- GdFrS4 in P4/nbm, No. 125: r²SCAN+rVV10 mean Bader charge (Fr) 0.82 e, mean Bader charge (Gd) 1.90 e, mean Bader charge (S) -0.68 e
- HoB12H12 in C2/c, No. 15: DFT-r2SCAN mean electron effective mass 1.70 electron masses
- NaGa(SeO4)2 in C2/m: r²SCAN shifted to the HSE06 gap refractive index at long wavelengths 1.72, electronic permittivity 2.97, refractive index at 589 nm 1.75, birefringence at long wavelengths 0.043, birefringence at 589 nm 0.044, Abbe number 48
- Al2Ga2MgCa in P-3m1, No. 164: DFT-r2SCAN shear modulus 31.7 GPa, Young's modulus 79.2 GPa, Poisson ratio 0.25, density 3.57 g/cm³, hydrostatic bulk modulus 52.1 GPa, universal anisotropy index 0.33
- ZrCu2Cs2Se4 in C222, No. 21: r²SCAN+rVV10 quadrupole coupling size (Zr) 19.5 MHz, highest NQR line (Zr) 5.84 MHz, field gradient Vzz (Se) 12.2 ×10²¹ V/m², field gradient's asymmetry (Se) 0.68
- Ba8As3PCl4 in R-3m, No. 166: r²SCAN+rVV10 hole mass (in the ab plane) 2.6 m_e, hole mass (along c) 9.7 m_e
- Zn2RhLa2 in C2/m, No. 12: DFT-r2SCAN bulk modulus 57 GPa
- Nb2Ni2Rh in P4/mbm: DFT-r2SCAN reflectance (450 nm) 59 %, reflectance (550 nm) 53 %, reflectance (633 nm) 51 %, reflectance (650 nm) 51 %
- Rb3TiBr7 in Cm: r²SCAN+rVV10 nearest neighbours (Ti–Br) 2.48 Å, nearest neighbours (Rb–Br) 3.35 Å
- RuNb5Ta2 in Pbam, No. 55: DFT-r2SCAN width of hyperbolic range 0.00 eV, mean interband ε2 from 800 to 2500 nm 43
- Ag3K4Cl10 in I4/mmm, No. 139: r²SCAN+rVV10 states at the Fermi level per eV per atom of its element (Ag 4d) 0.48, states at the Fermi level per eV per atom of its element (Cl 3p) 0.26
- MgAc2GeO6 in P4/mmm, No. 123: DFT-r2SCAN formation energy -3.09 eV per atom
- Ru2HfY in P4/mmm, No. 123: DFT-r2SCAN absorption of a small sphere in water (400 to 700 nm) 14 μm²/μm³, absorption of a small sphere in water (700 to 1350 nm) 7.2 μm²/μm³
- Fe5Y in F-43m, No. 216: DFT-r2SCAN nearest neighbours (Fe–Fe) 2.48 Å, nearest neighbours (Y–Fe) 2.91 Å
- SrBa2Sb2 in P21/c, No. 14: r²SCAN+rVV10 mean electron effective mass 0.84 electron masses
- Al2CoLa3O9 in P-3m1, No. 164: DFT-HSE06 calculated band gap 4.38 eV